Calculated properties

r2SCAN+DMFT at 600 K with a fixed double counting, paramagnetic run on Sr4CoPd3As4 (P63/mmc), double counting: fixed, bands: r2scan, kelvin: 600 finished: paramagnet's gap by DMFT = 0.0 eV
G0W0 with spin-orbit coupling run on tetragonal lanthanum indium telluride (LaInTe2) (I41/amd) finished: theoretical band gap = 0.59 eV
r2SCAN run on tetragonal Zr9CoPd8CuPb9 (I-4m2) finished: theoretical band gap = 0.00 eV
r2SCAN run on (10-11)-oriented hexagonal intermetallic CoRu surface (P63/mmc) finished: surface energy = 2.51 J/m²
r2SCAN+rVV10 run on cubic intermetallic Mg2NiSn (F-43m) finished: formation energy = -0.04 eV per atom
HSE06 run on NaLiPdSe2 (Cmc21) finished: theoretical least direct gap = 2.08 eV
r2SCAN run on NiZn2Al (P63/mmc) finished: formation energy = -0.28 eV per atom
r2SCAN+rVV10 run on trigonal magnesium indium sulfide (Mg5In2S8) (P-3m1) finished: density = 3.44 g/cm³, cohesive energy = 3.96 eV/atom
r2SCAN+U run on monoclinic iron oxide (Fe11O16) (Cc) finished: largest atomic moment = 3.96 μB, magnetisation = 0.55 T, lead of parallel spins over the best other order = -225 meV per magnetic atom
r2SCAN+U run on monoclinic Cu6Al2CrTiO10 (Cm) finished: volume = 10.8 Å³ per atom
r2SCAN run on In2W2O5 (P21) finished: net magnetic moment = 0.00 μB per atom
r2SCAN run on orthorhombic scandium titanium nitride (ScTi2N2) (Immm), (103) surface finished: surface energy = 1.60 J/m²
r2SCAN+rVV10 run on half-Heusler YPtBi finished: volume = 24.8 Å³ per atom
r2SCAN run on BaCu3PSe5 (P-1) finished: volume = 23.7 Å³ per atom
r2SCAN+rVV10 run on Ag5PO4 (P-1) finished: density = 7.46 g/cm³, energy above competing phases = 21 meV/atom, cohesive energy = 4.06 eV/atom, states at Fermi level = 0.06 per eV per atom
r2SCAN+U+rVV10 run on orthorhombic PtTiSF6 (C2221) finished: volume = 13.5 Å³ per atom